PBEsol run on Na2Cu2CrTe4 (space group C2/m), (010) surface, 4.0 Å film finished: density of states within about 0.2 eV of the Fermi level = 0.254 states/eV per atom, spin polarisation near the Fermi level = 99.08 %, largest spin moment on one atom = 2.521 μB